Calculated properties

compound & symmetry & case & method & result \\
\hline
scandium monosilicide (ScSi) & #63 & random vacancies on the Sc sublattice, defect-to-lattice-site ratio 6.2:100, corresponding to 12% of the scandium positions & PBEsol & typical Sc–Sc NN distance 3.27 angstrom; typical shortest Sc–Si distance for each Sc atom 2.73 angstrom; typical Si–Si NN distance 2.39 angstrom \\
Al3Sc & Pm-3m & randomly placed Sc atoms on Al sites, 12.0 per 100 lattice sites, or 16% of the Al sites & PBEsol & typical Sc–Sc NN distance 2.99 angstrom; typical shortest Sc–Al distance for each Sc atom 2.87 angstrom; typical Al–Al NN distance 2.88 angstrom \\